crystal & symmetry & case & method & remark & result \\
\hline
4H-carborundum & P6₃mc & Va(C)–Cl(C) center, on the quasi-cubic site of C and the quasi-cubic site of C, net spin 0 μB at charge +3 and 1 μB at charge +2, in a metastable form at charge +3 & DD-r2SCAN & from an extrapolated curve; such barriers missed their lab check, and real ones can be far lower & classical capture barrier from the configuration-coordinate curves (electron capture at charge +3) 1.33 eV \\
c-elemental silicon & - & Yᵢ defect, net spin 0 μB at charge +3 and 1 μB at charge +2 & DD-r2SCAN & such barriers missed their lab check, and real ones can be far lower & classical capture barrier from the configuration-coordinate curves (hole capture at charge +2) 0.06 eV; Marcus capture barrier (hole capture at charge +2) 0.07 eV \\
bixbyite indium sesquioxide & - & Ga(In) defect, on the In site with 6 O neighbours at a mean 2.18 Å, net spin 1 μB at charge +1 and 0 μB at charge 0 & HISS & the host also self-traps holes; from an extrapolated curve; such barriers missed their lab check, and real ones can be far lower & classical capture barrier from the configuration-coordinate curves (hole capture at charge 0) 0.05 eV; Marcus capture barrier (hole capture at charge 0) 0.07 eV \\
zinc-blende Si₀.₅Ge₀.₅ & F4̄3m & Va(Si)–B(Ge) center, an ordered alloy, net spin 2 μB at charge -1 and 1 μB at charge -2 & DD-r2SCAN & the spin is unsure; the pair isn't bound at some charges; the carrier changes its orbital on the way; from an extrapolated curve; such barriers missed their lab check, and real ones can be far lower & classical capture barrier from the configuration-coordinate curves (electron capture at charge -1) 0.01 eV; classical capture barrier from the configuration-coordinate curves (hole capture at charge -2) 0.85 eV \\
alpha-quartz silicon dioxide & P3₂21 & P(O) defect, net spin 1 μB at charge +4 and 0 μB at charge +3, in a metastable form at charge +4 & DFT (r2SCAN) & it has rearranged away from the named sites; one charge is never the lowest (negative U); an unsure charge correction; one vibration describes it poorly; one charge would lose its carrier to a band; such barriers missed their lab check, and real ones can be far lower & classical capture barrier from the configuration-coordinate curves (hole capture at charge +3) 1.79 eV \\
wurtzite gallium(III) nitride & P6₃mc & Va(Ga) defect, net spin 2 μB at charge -1 and 1 μB at charge -2 & hybrid DFT (HSE06) & the carrier changes its orbital on the way; from an extrapolated curve; such barriers missed their lab check, and real ones can be far lower & classical capture barrier from the configuration-coordinate curves (hole capture at charge -2) 1.28 eV \\
beta-Si3N4 & P63/m & P on Si's site, net spin 1 μB at charge 0 and 0 μB at charge -1, in a metastable form at charge 0 & DFT (r2SCAN) & one charge is never the lowest (negative U); it has rearranged away from the named sites; one vibration describes it poorly; such barriers missed their lab check, and real ones can be far lower & classical capture barrier from the configuration-coordinate curves (electron capture at charge 0) 0.03 eV; Marcus capture barrier (electron capture at charge 0) 0.00 eV; classical capture barrier from the configuration-coordinate curves (hole capture at charge -1) 0.29 eV; Marcus capture barrier (hole capture at charge -1) 0.01 eV \\
baddeleyite-type hafnium dioxide & - & Moᵢ defect, net spin 2 μB at charge +4 and 1 μB at charge +3 & DFT (r2SCAN) & the spin is unsure; an unsure charge correction; such barriers missed their lab check, and real ones can be far lower & classical capture barrier from the configuration-coordinate curves (electron capture at charge +4) 2.15 eV; Marcus capture barrier (electron capture at charge +4) 2.02 eV \\